Calculated properties

SmFe6As3P [P-6m2] by PBE => lattice constant a 6.774 Å, lattice constant c 3.676 Å
trigonal elemental selenium by LDA => bulk modulus 39 GPa [observed: bulk modulus 9.1 GPa (hexagonal, 298 K)]
Li2PdIn [F-43m], fixed Li2PdAl cell by WC => density of states at the Fermi level 0.342 states/eV per atom, mean Fermi velocity 9.398 10⁵ m/s
lutetium orthoniobate [Cmmm] by PBE (remark: doubtful: it includes the strain energy of another functional's geometry) => formation energy -3.00 eV per atom
CdZnGa4O8 [F-43m] by GFN1-xTB (tight binding) => volume 11.9 Å³ per atom
sodium tetrahydroaluminate [I41/a], -4.5% (001) biaxial strain, out-of-plane dimension fixed by r2SCAN => computed band gap 5.10 eV
AuAg [R-3m], initially CuPt-type by PBE => density 14.20 g/cm³, mean distance to the nearest neighbour 2.921 Å, lattice constant a 2.921 Å, lattice constant c 14.46 Å, shortest distance from Au to another atom 2.921 Å
AgPb3 [I4/mmm] by PBE => density of states within about 0.2 eV of the Fermi level 0.419 states/eV per atom, mean Fermi velocity 9.990 10⁵ m/s
RbKS3 [Cmc21], -3% strain applied along the [001] axis by PBEsol => volume 27.1 Å³ per atom
CuAgTa2O6 [R32] by PBEsol => formation energy -2.05 eV per atom
InBN2 [R3] by PBE+D3(BJ) => lattice constant a 5.127 Å, lattice constant c 19.64 Å, density 5.137 g/cm³, mean distance to the nearest neighbour 1.635 Å
Nb2As3 [C2/m] by SevenNet-l3i5 (machine-learned potential) (remark: without LO-TO splitting) => highest zone-center phonon frequency 298 cm⁻¹
Ca4SbAs [I4mm] by MACE-MPA-0 (machine-learned potential) => bulk modulus 33 GPa
Pb2TiSnO6 [Pmm2], +0.75% biaxial strain in the (100) plane by PBE (remark: doubtful) => hole mass (harmonic mean over directions) 0.653 m_e
FePt2Ni [P4/mmm], under biaxial strain of +1% in the (110) plane by PBEsol => lattice constant a 3.816 Å, lattice constant c 3.669 Å, density 15.69 g/cm³, mean distance to the nearest neighbour 2.647 Å, shortest distance from Pt to its first shell of neighbours 2.647 Å, longest distance from Pt to its first shell of neighbours 2.721 Å [observed: unstrained FePt2Ni (ferronickelplatinum, P4/mmm): a = 3.871, c = 3.635 Å, density 15.39 g/cm³ (calculated from X-ray cell)]
TaSiC2 [P-4m2] by SevenNet-l3i5 (machine-learned potential) (remark: without LO-TO splitting) => highest zone-center phonon frequency 724 cm⁻¹